DFT results

When B substituting for Si at the (111) twin boundary in MnP-type NiSi (one solute atom per 1.14 nm²) is calculated with GGA-PBEsol (remark: not checked against measurements), the segregation energy at the most stable site, relative to a substitutional site in bulk NiSi (negative = favorable segregation) is -0.56 eV.